DFT results

hexagonal PrNi<sub>5</sub> (P6/mmm)
functional: r2SCAN
remark: 4f levels left out
calculated band-gap energy: 0.00 eV
experimental value: band gap 0 eV (hexagonal, a metal, no gap)

ε-Bi2O3 (Pccn)
functional: HSE06
calculated band-gap energy: 3.27 eV
experimental value: Bi2O3 (phase not stated): band gap 2.8 eV (300 K, direct)

monoclinic Sr<sub>2</sub>Zn<sub>2</sub>As<sub>3</sub> (C2/m)
functional: HSE06
calculated band-gap energy: 0.67 eV

orthorhombic Cs<sub>2</sub>AgTaTe<sub>4</sub> (Fddd)
functional: G0W0 with spin-orbit coupling
calculated band-gap energy: 2.61 eV

CaMg7Ga16Si8As32 (I-42m)
functional: r2SCANh
calculated band-gap energy: 1.61 eV

rutile FeF2 (P42/mnm)
functional: r2SCAN+U
calculated band-gap energy: 2.93 eV

Y4ZrN5 (I4/mmm)
functional: r2SCAN
calculated band-gap energy: 0.00 eV

1T-Li<sub>2</sub>NiO<sub>2</sub>
functional: r2SCANh
calculated band-gap energy: 4.59 eV

NiAs-type CuSn (P63/mmc)
functional: r2SCAN+rVV10
calculated band-gap energy: 0.00 eV

fcc praseodymium (Fm-3m), spin polarisation off
functional: r2SCAN
remark: 4f levels left out
calculated band-gap energy: 0.00 eV
experimental value: Pr (P63/mmc): band gap 0 eV (a metal, no gap)

TmNb2Fe9 (R-3m)
functional: r2SCAN
remark: 4f levels left out
calculated band-gap energy: 0.00 eV

tetragonal Ga<sub>2</sub>SiS (I-42d)
functional: G0W0 with spin-orbit coupling
calculated band-gap energy: 2.25 eV